{"formula": "PtFrCl5F", "sg": "#8", "xc": "DFT (r2SCAN)", "remark": "doubtful: the cell and its end members may not have kept one structure", "enthalpy of mixing ΔH_mix from the R-3m end members FrPtF6 and FrPtCl6 [meV atom⁻¹]": -7.257}